Ti5Co3Al2 (No. 123) / vdW-DF-C09 / mean density of states in a window of roughly ±0.2 eV centred on EF: 1.194 states/eV per atom / degree of spin polarisation around EF: -0.83 % / maximum atom-resolved spin moment: 0.618 μB